{"formula": "SrMg₁₄VO₁₆", "sg": "Pmmm, orthorhombic", "xc": "hybrid DFT (HSE06)", "maximum absolute site-projected moment within V spheres [Bohr magnetons]": 2.12}